Calculated properties

* a free-standing (001) film of 6 cation layers cut from polar orthorhombic (Pca21) Hf0.5Zr0.5O2, polar axis c, Hf and Zr in alternate planes, 1×2 cell, with 2 × (OH⁻ added on the positive face and H⁺ added on the negative face), doped with 1 Ba for Hf and 1 O vacancy per 53 Å² cell, dopants in the outermost cation layer at the polarization's negative face: r2SCAN+rVV10 (remark: this method missed its lab check; includes a rearrangement of a face with the dopants in the middle) ΔE(Ba, middle → segregated site), negative if favorable -2.644 eV per Ba